Computed values

Crystal; Symmetry; Case; measured; Functional; Remark; Formation energy [eV per atom]
BaPtGaSnGe; Amm2, No. 38; 2 + 2 superlattice; -; MACE-MPA-0 (machine-learned potential); -; -0.67
ordered Fe₂In₀.₅Ga₀.₅; P3̄m1, No. 164; 2 + 2 superlattice; -; DFT-PBEsol; -; 0.04
HfCoPdIn; P4/nmm, No. 129; -; -; PET-OMat-S (machine-learned potential); -; -0.49
TiTaV₂Ge₂; P4mm, No. 99; -; -; DFT-PBEsol; -; -0.53
NbNi; P4/mmm; -; NbNi (phase not stated): formation enthalpy -45.2 kJ/mol; DFT-PBEsol; -; -0.17
ordered Sc₀.₅Al₀.₂₅Ga₀.₂₅N; Pm, No. 6; 3 + 3 superlattice; -; DFT-HSE06; doubtful: it includes the strain energy of another functional's geometry; -1.40
La₂AgAuO₄; P1̄, No. 2; 1 + 1 superlattice; -; SevenNet-0+D3(BJ) (machine-learned potential); -; -2.23
ScInNb₂O₈; P2₁, No. 4; 2 + 2 superlattice; -; DFT-HSE06; -; -2.71
HfCuGa; P6₃/mmc, No. 194; -; -; MACE-MPA-0 (machine-learned potential); -; -0.40
MgCdZn2Se4; Pmm2; -; -; DFT-PBEsol; -; -0.76
1T-manganese diselenide; -; -; MnSe2 (Pa-3): formation enthalpy -180.5 kJ/mol (single crystal, 298.15 K, recalculated from 630-760 K with estimated heat capacity, emf); rev-vdW-DF2; -; -0.46
ordered Hf₀.₅Ti₀.₅Fe₄Zn; P4̄m2, No. 115; 2 + 2 superlattice; -; DFT-PBEsol; doubtful; -0.20
CaMgNbN3; C2; -; -; DFT-HSE06; -; -1.15
MgAs₂; I4₁22, No. 98; -; -; DFT-HSE06; -; -0.43
NiPdB; P4/mbm; 1 + 1 superlattice; -; r2SCAN+rVV10; -; -0.14
CoPdSi₂; P2₁, No. 4; -; -; DFT-r2SCAN; -; -0.32